Calculated properties

With PET-OMat-S+D3(BJ) (machine-learned potential), we obtain for La3LuN4 (Pm-3m) (remark: doubtful: the cell and its end members may not have kept one structure) an enthalpy of mixing ΔH_mix from the Fm-3m end members LuN and LaN of 116.1 meV/atom.